Simulation summary

Calculations on I41/amd TiO2 (anatase) as a freestanding (001) slab 6 cation layers thick (double-sided adsorption, 3 H2O per side per (2×2) cell of 57 Å²) with r2SCAN+rVV10 (remark: not checked against measurements; sensitive to the arrangement of H) yield an absolute vacuum-level difference between the two surfaces of 0.00 eV and a shift in bulk-based ionization potential from the bare-slab value (averaged over both surfaces) of -0.09 eV.
Calculations on a free-standing ZrO2 slab (parent phase: monoclinic P21/c, orientation: (-111), cation layers: 5) (4 H2O(ads) per side per cell, cell area 44 Å²) with LDA on r2SCAN+rVV10 geometries (remark: not checked against measurements; some molecules are loosely bound and turn easily; sensitive to the arrangement of H) yield an absolute vacuum-level difference between the two surfaces of 0.00 eV.